Simulation summary

1. PH3 on the Al/Ir-terminated (110) surface of IrAl: rev-vdW-DF2 (remark: this method missed its lab check on binding energies) harmonic free energy of adsorption at 10 Pa (200 °C) -0.59 eV, harmonic free energy of adsorption at 10 Pa (300 °C) -0.36 eV, harmonic free energy of adsorption at 10 Pa (400 °C) -0.13 eV
2. adsorbed CFCOH on Ru(0001): r²SCAN+rVV10//rev-vdW-DF2 (remark: the same calculation in rev-vdW-DF2 missed its lab check on binding energies) harmonic free energy of adsorption at 10 Pa (200 °C) -3.40 eV, harmonic free energy of adsorption at 10 Pa (300 °C) -3.12 eV, harmonic free energy of adsorption at 10 Pa (400 °C) -2.83 eV
3. atomic I adsorbed on Mo/Si-terminated tetragonal MoSi2(110): r²SCAN+rVV10//rev-vdW-DF2 (remark: the same calculation in rev-vdW-DF2 missed its lab check on binding energies) harmonic free energy of adsorption at 10 Pa (200 °C) -1.91 eV, harmonic free energy of adsorption at 10 Pa (300 °C) -1.71 eV, harmonic free energy of adsorption at 10 Pa (400 °C) -1.51 eV
4. SiF4* on Si-terminated TiSi2(021) (C49 phase, cell with a < c < b): optB88-vdW//rev-vdW-DF2 (remark: the same calculation in rev-vdW-DF2 missed its lab check on binding energies) harmonic free energy of adsorption at 10 Pa (200 °C) 0.81 eV, harmonic free energy of adsorption at 10 Pa (300 °C) 1.02 eV, harmonic free energy of adsorption at 10 Pa (400 °C) 1.22 eV